DFT results

DFT (PBEsol) gives tetragonal In2Al2PSb3 in P-4m2, no. 115 a bulk modulus of 53 GPa.